Task: estimate the TASK result for Sn on Ga's site with added H near the interface of amorphous Al2O3 on amorphous InGaZnO4 (2.5 Å into the amorphous InGaZnO4 from interface 2) (remark: one site in one model; one charge is only metastable; the glass itself may hold the carrier; includes a wider rearrangement of the stack; the same calculation in HSE06 missed its lab check).
Answer: Fermi level above the amorphous InGaZnO4 VBM at which charge states +2 and +1 have equal formation energy 3.24 eV

Q: What does r2SCAN give for N on O's site near the interface of amorphous SiO2 on amorphous InGaZnO4 (3.0 Å into the amorphous InGaZnO4 from interface 1) (remark: one site in one model; a metastable level in HSE06; the glass itself may hold the carrier; includes a wider rearrangement of the stack; its depth differs with its charge; the same calculation in HSE06 missed its lab check)?
A: The Fermi level above the amorphous InGaZnO4 VBM at which charge states +2 and +1 have equal formation energy is 0.35 eV and the Fermi level above the amorphous InGaZnO4 VBM at which charge states +1 and 0 have equal formation energy is 1.41 eV.

Task: estimate the HISS result for W on Ga's site near the interface of amorphous HfO2 on amorphous InGaZnO4 (1.4 Å into the amorphous InGaZnO4 from interface 1) (remark: one site in one model; one charge is only metastable; includes a wider rearrangement of the stack).
Answer: Fermi level above the amorphous InGaZnO4 VBM at which charge states +2 and +1 have equal formation energy 5.29 eV and Fermi level above the amorphous InGaZnO4 VBM at which charge states +2 and 0 have equal formation energy 4.66 eV